First-principles data

Formula & Space group & Theory & RPA contraction [%] \\
\hline
AgGaAl$_{2}$ & R-3m & derived from r2SCAN and from the RPA on the volume (on r2SCAN's orbitals) & -1.9 \\